We ran DFT (r2SCAN) on FrLiAmO<sub>3</sub> [#63] and found that its shortest Li–O bond length is 1.93 angstrom, its shortest Am–O bond length is 2.25 angstrom and its shortest Fr–O bond length is 3.25 angstrom. We ran DFT (r2SCAN) on CaMg<sub>9</sub>Au<sub>3</sub> [#12] and found that its shortest Mg–Au bond length is 2.80 angstrom and its shortest Ca–Mg bond length is 3.38 angstrom. We ran DFT (r2SCAN) on BaRhIn [#12] and found that its shortest Rh–In bond length is 2.69 angstrom and its shortest Ba–Rh bond length is 2.96 angstrom. We ran DFT (r2SCAN) on CaYPd [#107] and found that its shortest Y–Pd bond length is 2.92 angstrom and its shortest Ca–Pd bond length is 3.15 angstrom. When NiMnS4 [Imma] is calculated with DFT (r2SCAN), the shortest Ni–S bond length is 2.27 angstrom and the shortest Mn–S bond length is 2.32 angstrom. When SrP<sub>2</sub>TeO<sub>8</sub> [#14] is calculated with DFT (r2SCAN), the shortest P–O bond length is 1.49 angstrom, the shortest Te–O bond length is 1.92 angstrom and the shortest Sr–O bond length is 2.51 angstrom. We ran DFT (r2SCAN) on Ti<sub>4</sub>NiCu [#123] and found that its shortest Ti–Ni bond length is 2.60 angstrom and its shortest Ti–Cu bond length is 2.69 angstrom. When MnSbSe<sub>2</sub>I [#12] is calculated with r²SCAN+rVV10, the shortest Sb–Se bond length is 2.61 angstrom, the shortest Mn–Se bond length is 2.64 angstrom and the shortest Mn–I bond length is 2.82 angstrom. When FeCuZn<sub>2</sub> [#123] is calculated with DFT (r2SCAN), the shortest Cu–Zn bond length is 2.59 angstrom and the nearest-neighbour Fe–Fe distance is 2.60 angstrom. When Sr<sub>2</sub>Ca<sub>4</sub>Bi<sub>3</sub>O<sub>2</sub> [#139] is calculated with r²SCAN+rVV10, the shortest Ca–O bond length is 2.41 angstrom, the shortest Sr–O bond length is 2.47 angstrom and the shortest Ca–Bi bond length is 3.25 angstrom. We ran DFT (r2SCAN) on Zr4IrCu [Cmmm] and found that its shortest Zr–Ir bond length is 2.84 angstrom and its shortest Zr–Cu bond length is 2.85 angstrom. When LaMgPd<sub>4</sub> [#216] is calculated with DFT (r2SCAN), the nearest-neighbour Pd–Pd distance is 2.68 angstrom, the shortest La–Pd bond length is 3.17 angstrom and the shortest Mg–Pd bond length is 3.17 angstrom.